First-principles data

With ωB97M(2)//PBE0-D3(BJ), we obtain for the gas-phase reaction Al(CH3CH(CH2)CH3)2(MeCp) → Al(CH3CH(CH2)CH3)(MeCp)(CH3) + CH3CHCH2 (remark: the same calculation in ωB97M-V missed its lab check on main-group barriers; a bond opens before this saddle, over an unknown barrier) an Eyring activation enthalpy at 298 K (single step) of 181.4 kJ/mol.
Calculations on the etch reaction ScF3(s) + PMe3(g) → ScF3(PMe3)(g) of bulk ScF3 (Pm-3m) with r²SCAN+rVV10 yield an overall energy of reaction per atom etched of 2.39 eV.
With r2SCAN meta-GGA, we obtain for the V$_{O}$–Li$_{Zn}$ center in InGaZnO$_4$ (P2/m) (row-type Ga/Zn order, net charge +1, at the O position 1.98 Å from 1 Zn and between 2.15 and 2.17 Å from 3 In) (remark: such values missed their lab check, which had only other elements) an In 3d initial-state CLS (binding-energy scale, perfect-crystal reference) of one atom at a distance of 2.8 Å from the defect centre of 0.67 eV, a ΔE$_B$(In 3d) relative to the perfect crystal (initial state, mean of 2 atoms 3.1 Å from the defect centre) of 0.79 eV, a Zn 2p initial-state CLS (binding-energy scale, perfect-crystal reference) of one atom at a distance of 3.3 Å from the defect centre of 0.18 eV, a Ga 2p initial-state CLS (binding-energy scale, perfect-crystal reference) of one atom at a distance of 3.4 Å from the defect centre of 0.11 eV, a Ga 2p initial-state CLS (binding-energy scale, perfect-crystal reference) of one atom at a distance of 3.8 Å from the defect centre of 0.17 eV and a Zn 2p initial-state CLS (binding-energy scale, perfect-crystal reference) of one atom at a distance of 3.9 Å from the defect centre of 0.21 eV.
Calculations on an isolated neutral He–Ir atom pair (energies in the center-of-mass system, classical scattering by the repulsive branch of the lowest state identified) with scalar-relativistic ωB97M-V (remark: not checked against measurements) yield a cross section for momentum transfer at an energy of 100 eV of 1.67 Å², a cross section for momentum transfer at an energy of 300 eV of 0.907 Å², a cross section for momentum transfer at an energy of 1000 eV of 0.398 Å² and a cross section for momentum transfer at an energy of 3000 eV of 0.160 Å².
Calculations on CH$_4$ adsorbed on bare wurtzite-phase ZnO(10$\bar{1}$0) (intact molecule, surface coverage 0.75 nm^-2) with r²SCAN+rVV10 yield a shortest nonbonded C···Zn distance between adsorbate C and surface Zn of 2.72 angstrom and a largest change in C-H bond length on adsorption of 0.009 angstrom.
With scalar-relativistic Hartree-Fock, we obtain for an isolated neutral Be–Zr atom pair (lowest potential curve found, separated-atom asymptote set to zero) (remark: not checked against measurements) a pair potential V(r) at r = 0.1 Å of 10967.2 eV, a pair potential V(r) at r = 0.125 Å of 7567.9 eV, a pair potential V(r) at r = 0.15 Å of 5468.4 eV, a pair potential V(r) at r = 0.2 Å of 3177.8 eV, a pair potential V(r) at r = 0.25 Å of 2061.6 eV and a pair potential V(r) at r = 0.3 Å of 1423.8 eV.
With rev-vdW-DF2, we obtain for SiH$_3$N(CH$_3$)$_2$ adsorbate on IrSi(011) with Si termination, indexed with axes b < a < c (remark: a pose with a barely broken bond is lower; some starts fell apart, so it may be short-lived) a shortest N–Si bond length between adsorbate and surface of 1.99 angstrom, a d_C–N of the adsorbed species of 1.50 angstrom, a d_N–Si of the adsorbed species of 1.84 angstrom and a d$_{max}$(Si-H) within the adsorbate of 1.50 angstrom.
With r²SCAN+rVV10, we obtain for the reaction [C2H3O2]* + Ru(tmm)(CO)3 → [C2H3O2]Ru(tmm)(CO)2* + CO (Ru(tmm)(CO)3 = tricarbonyl(trimethylenemethane)ruthenium) at a full inhibitor layer of acetic acid (bound by AcOH + OH* → C2H3O2* + H2O; 4.5 per nm²), less one molecule per cell, on hydroxylated monoclinic ZrO2(-111), with 4.5 bridging OH per nm² (1.33 nm² cell) (remark: not checked against measurements) a final-state energy with products adsorbed, relative to reactants at infinite separation of 0.28 eV and an energy of the separated products relative to the separated reactants of 0.90 eV.
With optB88-vdW//r²SCAN+rVV10, we obtain for an inhibitor layer of hexamethyldisilazane (bound by SiMe3(NHSiMe3) → SiC3H10N* + SiC3H9*) on Mo(110) (clean surface) (slab cell with a surface area of 1.54 nm²) (remark: r2SCAN+rVV10 missed its lab check on layers' densities and losses) an areal density at saturation (limit: no sites left, or further molecules bound more than 0.8 eV less strongly than the first) of 1.3 molecules per nm².
Calculations on CH$_2$C(a) → CHC(a) + H(a) on the Ir(111) surface with a preadsorbed oxygen density of 7.8 atoms/nm² (lateral cell area: 1.03 nm²) with r²SCAN+rVV10//rev-vdW-DF2 (remark: not checked against measurements) yield a reaction energy at infinite separation of the adsorbed species of 1.21 eV.
Calculations on gaseous IrI4 (name: iridium tetraiodide) with ωB97M-V//ωB97X-D3(BJ) (remark: spin-contaminated) yield a ΔE$_{relax}$ (cation, neutral geometry → cation geometry) of -0.35 eV.
Calculations on gaseous Ru(O)H2 (name: dihydridooxoruthenium) with ωB97M-V without VV10//ωB97X-D3(BJ) (remark: not checked against measurements) yield a mean static electronic polarizability ⟨α⟩ of 6.44 Å³.
Calculations on a freestanding HfO$_2$ membrane with (110) faces and 8 cation layers, derived from the polar oIII polymorph (Pca2_1) (polar axis along c, 3 HCl adsorbed on each surface per 36 Å² cell) with r²SCAN+rVV10 (remark: not checked against measurements; some molecules are loosely bound and turn easily; sensitive to the arrangement of H) yield an effective coordination number CN_eff for cation plane 7, starting from the termination with the higher vacuum level of 6.6 and an effective coordination number CN_eff for cation plane 8, starting from the termination with the higher vacuum level of 6.2.
Calculations on a Zn atom (neighbours O at 1.93, 1.96 and 2.05 Å; nearest metal Ga at 2.48 Å; 2.25 Å from the defect) at an O vacancy (charge +1; the missing O was bonded to 1 In, 1 Ga and 2 Zn; nearest metals Ga at 1.9 Å, Zn at 2.2 Å, Zn at 2.2 Å, In at 2.4 Å and In at 3.5 Å) in amorphous In-Ga-Zn oxide (In:Ga:Zn = 3:2:1) with LAK on r²SCAN geometries (remark: not checked against measurements; a learned potential made the glass; it may ionize in a larger cell; the isotropic part lacks core polarization; this form is never the stable one in HSE06) yield a ⁶⁷Zn Fermi contact coupling constant of 325 MHz, a ⁶⁷Zn hyperfine tensor eigenvalue closest to zero of 310 MHz, an intermediate-magnitude principal value of the ⁶⁷Zn hyperfine tensor of 313 MHz and a largest-magnitude principal value of the ⁶⁷Zn hyperfine tensor of 353 MHz.
With GGA-PBEsol, we obtain for the Si$_{i}$ defect in diamond-cubic Ge (neutral charge state) (remark: from a small supercell, whose images affect the defect strongly; the host's gap nearly or wholly closes in this functional) an on-site spring constant k$_{min}$ of silicon in the most compliant direction of 4.7 eV/Å², an on-site force constant of Si along the intermediate principal axis of 6.4 eV/Å² and an on-site spring constant k$_{max}$ of silicon in the direction of greatest stiffness of 10.1 eV/Å².
With ωB97M-V//ωB97X-D3(BJ), we obtain for the fragmentation of an isolated W(CO)$_4$(N$_2$) molecule into W(CO)$_4$⁻ and N$_2$ upon electron attachment (remark: not checked against measurements) a thermodynamic threshold (T = 0 K) of -0.90 eV.
With r2SCAN meta-GGA, we obtain for a Ga atom (bonded to 5 O; 2.75 Å from the defect) at interstitial H (charge +1; as a hydroxyl; nearest metals Ga at 2.4 Å, Zn at 2.5 Å, Zn at 2.5 Å, Ga at 2.7 Å and Ga at 2.8 Å) in amorphous gallium-zinc oxide (2:1 Ga:Zn) (remark: such values missed their lab check; a learned potential made the glass) a ⁷¹Ga quadrupole coupling constant (C_Q) of -15.0 MHz and an EFG tensor asymmetry of 0.51.
Calculations on butylphosphonic acid adsorbed on amorphous SiO$_2$ with a methylated surface, used as a model of SiOCH, having 2.8 Si-CH$_3$ and 1.4 OH per square nanometer (1.45 nm² periodic slab, gas held at 10 Pa) with transition-state theory on rev-vdW-DF2//r²SCAN+rVV10 (remark: not checked against measurements; one patch of a glass that a learned potential made; the slab may have a lower form) yield a log10 of the equilibrium fractional coverage by the intact molecule at 250 °C, ignoring reactions of -4.6.
With rev-vdW-DF2 with HSE06 band edges, we obtain for interstitial Cu in FeSi-type RuSi (P213) (with the pure elements as reservoirs) (remark: an unsure finite-size correction; a lower state may be missing; not checked against measurements) a formation energy ΔE$_f$ with the Fermi level at the center of the bandgap of 3.63 eV and a ground-state defect charge for E$_F$ − E$_V$ = E$_g$/2 of 1 e.
With r²SCAN+rVV10//rev-vdW-DF2, we obtain for atomic hydrogen on the nickel/silicon-terminated (111) face of NiSi precovered with silicon at 7.8 atoms/nm² (lateral cell area: 1.16 nm²) (remark: the same calculation in rev-vdW-DF2 missed its lab check on clean surfaces; the surface itself rearranges) an E$_{form}$ (ref. H$_2$(g)) of -0.35 eV and an adsorption energy difference from the bare surface (positive if weaker) of 0.39 eV.
Calculations on tetrakis(ethylmethylamido)hafnium adsorbed on bare Pt(111) (1.07 nm² cell) with rev-vdW-DF2//r²SCAN+rVV10 (remark: this method missed its lab check on desorption; crowded by its periodic images; its electronic state is in doubt) yield a molecular E$_{ads}$, negative for exothermic adsorption of -3.41 eV.
With rev-vdW-DF2, we obtain for Rh(acac) adsorbed on Al/Rh-terminated RhAl(110) (acac: acetylacetonate) (remark: this method missed its lab check) a formation energy relative to Rh(s), CH$_4$(g), H$_2$O(g) and H$_2$(g) of 4.77 eV.
With rev-vdW-DF2, we obtain for the breakdown of surface-bound Al(CH$_3$)$_2$Cl to adsorbed Al(CH$_3$)Cl and CH$_3$ fragments on Al-terminated θ-CuAl$_2$(001) precovered with 21.9 × 10¹⁴ Cu atoms/cm² (lateral cell area: 1.46 nm²) (remark: the layer has a lower arrangement that the search missed; the barrier may be too high, as the path starts above the reactants' lowest state; the surface itself rearranges; counts from the reactant's rearranged layer; the top may be too high, as its layer is in a higher form than the reactant's; the layer is metastable) a length of the breaking Al-C bond in the transition state of 2.46 angstrom, a magnitude of the imaginary frequency at the transition state in the rigid-slab approximation of 106 1/cm, a net Bader charge of the adsorbate at the transition state of 0.17 e and a ZPVE correction to the forward barrier height of -0.02 eV.
Calculations on the reaction N-ZrCl3* + NH3 → N-ZrCl2(NH2)* + HCl (co-reactant's ligand exchange; following N-H* + ZrCl4 → N-ZrCl3* + HCl; the grafted Zr is bonded to one N and three NH2 of the surface) on β-Si$_3$N$_4$(0001) substrate with reactive-site densities of 6.0 NH$_2$/nm² and 6.0 NH/nm² (lateral cell area of 1.50 nm²) with transition-state theory on HSE06-D3(BJ)//r²SCAN+rVV10 (remark: r2SCAN+rVV10 missed its lab check on barriers; the products lie above the transition state; the saddle may be that of another motion) yield a log10 of the rate constant in s⁻¹ from the adsorbed state at 300 °C of 1.4 and a log10 of the rate constant in s⁻¹ from the adsorbed state at 400 °C of 3.1.